Relaxed structures from a DFT study of interstitial H in amorphous In-Ga-Mg oxide (In:Ga:Mg = 1:1:1)

They can include metastable forms and reference structures, such as a clean host or a free molecule. Learned potentials proposed many of the starting structures, and made any amorphous part.

A periodic cell (Ga22HIn22Mg22O88, charge -1), relaxed in HSE06:
155
Lattice="12.4219 0 0 0 12.4219 0 0 0 12.4219" pbc="T T T"
In 1.574 1.185 0.1
O 9.555 2.695 0.097
O 8.798 7.39 0.074
Mg 9.727 9.22 0.064
Mg 10.455 0.199 0.493
O 3.478 6.897 0.504
O 11.036 10.69 0.568
O 0.924 6.001 0.682
O 7.929 10.105 0.729
Ga 8.305 3.776 0.862
Mg 7.238 8.236 0.856
O 11.098 8.057 1.123
O 1.341 11.632 1.248
O 5.385 8.358 1.321
In 5.088 0.543 1.411
O 8.631 0.232 1.46
H 8.167 1.079 1.505
Mg 5.349 3.705 1.487
Mg 1.9 7.765 1.499
O 7.043 2.754 1.78
Mg 9.754 6.783 1.827
O 5.877 5.502 1.888
O 11.933 3.517 1.97
Ga 4.656 6.828 1.961
O 1.744 1.739 2.137
Mg 4.697 10.003 2.078
O 8.897 4.941 2.181
Mg 0.539 5.155 2.343
Ga 7.617 11.144 2.396
O 4.507 2.299 2.559
O 2.483 4.643 2.637
In 11.051 10.35 2.623
O 11.12 0.046 2.712
O 8.187 7.648 2.709
O 2.747 9.431 2.662
Ga 2.233 11.211 2.747
Ga 2.808 2.908 3.012
O 3.988 11.886 2.965
O 11.22 6.014 3.065
O 6.344 10.09 3.195
In 0.189 1.254 3.335
In 10.46 3.976 3.321
O 1.352 7.001 3.327
O 9.125 10.623 3.345
In 7.268 5.888 3.368
Mg 9.41 0.268 3.615
Ga 7.261 2.323 3.586
O 4.001 7 3.615
O 7.365 0.326 3.667
O 9.139 2.313 3.719
Ga 12.07 7.371 3.92
O 11.828 9.162 4.049
Ga 2.65 5.695 4.244
O 1.405 12.026 4.201
In 7.723 8.962 4.348
Mg 2.768 8.419 4.366
O 7.019 4.106 4.471
In 4.088 0.859 4.556
O 11.747 2.516 4.683
O 2.678 2.348 4.774
O 5.935 1.837 4.991
O 6.637 7.114 4.973
O 4.1 4.662 5.109
O 9.955 4.508 5.322
O 1.358 4.633 5.448
O 9.393 0.309 5.695
Ga 5.569 3.578 5.661
O 2.724 6.963 5.692
In 7.26 0.14 5.793
In 9.801 2.407 5.765
O 11.857 7.118 5.767
O 9.143 9.058 5.786
O 3.066 9.713 5.911
In 4.904 6.56 5.972
O 6.694 10.606 6.036
Mg 11.051 9.063 6.096
In 1.683 11.307 6.124
Mg 7.926 4.804 6.276
Mg 0.2 3.137 6.362
Ga 2.811 3.658 6.358
Ga 10.706 5.798 6.424
Mg 4.792 10.623 6.372
O 3.773 12.369 6.37
O 12.083 10.796 6.499
O 8.034 2.872 6.772
O 6.038 4.921 6.948
O 4.454 2.86 7.039
O 9.03 6.197 6.969
In 1.2 6.285 6.954
Mg 8.115 9.834 7.191
In 10.744 12.143 7.226
O 11.191 1.981 7.25
O 1.703 2.502 7.535
O 11.913 5.145 7.678
O 4.504 7.607 7.72
O 2.731 4.976 7.812
O 6.816 0.492 7.851
Mg 3.557 1.339 8.031
O 10.629 8.303 8.033
In 3.044 9.215 8.114
O 9.219 11.137 8.176
O 2.033 11.169 8.196
O 5.019 10.178 8.326
Ga 7.614 2.133 8.378
Ga 9.049 7.336 8.366
O 1.656 7.72 8.408
O 7.611 8.419 8.443
Ga 5.064 4.081 8.49
Mg 3.381 6.413 9.041
Ga 5.87 11.72 8.97
O 11.73 0.251 9.091
Ga 11.063 2.033 9.097
O 9.216 2.041 9.341
O 6.356 3.026 9.336
In 5.784 8.126 9.277
In 1.715 3.717 9.44
Ga 0.742 11.581 9.424
O 3.639 2.91 9.491
O 4.472 0.269 9.638
O 5.083 5.592 9.556
Mg 11.327 5.434 9.67
O 9.431 6.097 9.674
Ga 11.233 8.789 9.66
O 11.904 3.45 9.911
Ga 8.972 11.011 9.964
O 0.178 9.939 10.064
O 3.537 8.304 10.214
O 7.053 10.951 10.166
O 2.014 5.68 10.345
Mg 1.516 7.749 10.418
O 11.957 7.248 10.454
O 9.788 9.474 10.561
In 4.95 2.179 10.893
O 1.648 11.945 10.995
Mg 8.593 1.747 11.135
Mg 3.601 11.716 11.183
Mg 5.867 5.495 11.323
O 5.993 7.61 11.29
O 9.159 12.275 11.285
Ga 9.065 5.954 11.442
O 6.733 1.372 11.552
O 1.493 3.247 11.763
O 7.668 4.805 11.868
O 10.827 5.363 11.951
Ga 4.411 8.456 11.952
O 4.602 4.08 12.148
In 7.127 11.788 12.114
O 11.945 1.264 12.249
In 2.613 4.989 12.216
In 0.544 10.43 12.189
O 3.717 0.985 12.272
In 11.646 3.331 12.286
Ga 12 6.996 12.333
O 1.157 8.492 12.274
O 4.238 10.269 12.344
